Simulation summary

* cobalt disilicide (Fm-3m), cleavage along a (111) plane doped with Ni at Co sites, fluorite-type structure, 2.05 Ni per nm² (1 per 4 primitive surface cells), charge-neutral cell, cleaved between atomic planes 1.53 Å apart, Si-terminated on both sides: RPBE on rescaled r2SCAN geometries (remark: not checked against measurements) segregation energy per Ni atom from the bulk to the relaxed fracture surface (negative for an embrittler) -0.11 eV, change in relaxed work of separation ΔW_sep/W_sep,0 relative to the pure crystal -1.4 %, relaxed work of separation W_sep (both surfaces combined) 2.59 J/m²